Simulation summary

compound & space group & system & method & result \\
\hline
TiCrAgS4 & P2/m & - & r²SCAN+rVV10 & electron effective mass m* 0.46 m_e \\
VLi2P2 & P-4m2 & - & DFT-r2SCAN & formation energy -0.51 eV/atom \\
NbTiBa2O6 & Fm-3m & - & DFT-r2SCAN & minimum plasma frequency over polarization directions 3.43 eV; solar absorptivity of a planar surface 63 %; visible light transmittance of a film 200 nm thick 71 % \\
CuYO3 & P6_3/mmc & - & r²SCAN+rVV10 & calculated energy band gap 0.00 eV \\
KNaCa2(BO3)2 & P-6 & - & DFT-r2SCAN & low-frequency dielectric constant 9.1 \\
HfC2N4 & Pbcn & - & DFT-r2SCAN & calculated Eg^dir 3.11 eV \\
LaP3O9 & P2_1/c & - & DFT-r2SCAN & high-frequency dielectric constant 2.66; frequency of the lowest-lying optic mode at the zone centre 27 cm^-1; maximum phonon frequency ω_max at Γ (with NAC) 1348 cm^-1 \\
TaInTl2Te4 & I-42m & - & r²SCAN+rVV10 & formation energy -0.31 eV/atom \\
Bi2SnO5 & Cmc21 & - & DFT-r2SCAN & average volume per atom 15.9 Å^3/atom \\
Al2GaRu2 & I4mm & - & DFT-r2SCAN & formation energy -0.64 eV/atom \\
Sc2Ni2Sn & Immm & - & DFT-r2SCAN & intrinsic resistivity at 300 K 34.2 uOhm cm \\
Rb6HgSe4 & P63mc & - & an optimally tuned hybrid with spin-orbit coupling & calculated energy band gap 2.97 eV \\
Sr8Al12O21Te2 & Pm & - & DD-RSH-CAM with spin-orbit coupling & calculated energy band gap 4.62 eV \\
FeScSb & F-43m & - & DFT-r2SCAN & transport spin polarisation Pt 0.0 %; ωp,min over all directions 2.15 eV; intraband plasma frequency maximised over crystal directions 2.15 eV; electron mean free path–resistivity product λρ_0 34.5 10⁻¹⁶ Ω m²; minimum ρλ over the transport axes 34.5 10⁻¹⁶ Ω m²; highest ρλ among the transport axes 34.5 10⁻¹⁶ Ω m² \\
NiCs2Br6 & Fm-3m & - & r²SCAN+rVV10 & density 4.66 g/cc; E_compound − E_competing phases 41 meV per atom; cohesive energy 2.87 eV/atom \\
spinel CdIn2O4 & Fd-3m & - & DFT-r2SCAN & formation energy -1.70 eV/atom \\
Au2PtCs3 & P6_3/mmc & - & r²SCAN+rVV10 & average volume per atom 37.1 Å^3/atom \\
La3Ge & Pm-3m & - & PBEsol with the coupling to phonons & Sommerfeld coefficient 33.25 mJ/(mol K²) \\
AlBeNaF6 & P-31c & - & DFT-r2SCAN & calculated energy band gap 9.11 eV \\
CrSe & P4_2/mmc & - & DFT-HSE06 & calculated energy band gap 1.58 eV \\
CrSeBr & Amm2 & - & r²SCAN+rVV10 & density 5.05 g/cc; E_compound − E_competing phases 14 meV per atom; cohesive energy 3.58 eV/atom \\
ordered Mg0.5Hg0.5O & P6_3/mmc & temperature: 300, bands: hse06, carriers: holes, doping: 19 & AMSET (r²SCAN's bands fitted to HSE06's, with spin-orbit coupling) & AMSET-predicted Seebeck coefficient α at nh = 10¹⁹ cm⁻³ and T = 300 K 394 μV/K \\
CdPtTh & Pnma & - & DFT-r2SCAN & vF 4.39 10⁵ m/s \\
La6Pd13Cd4 & Im-3m & - & r²SCAN, Reuss's bound at 300 K & r2SCAN Reuss-averaged bulk modulus at room temperature 92 GPa \\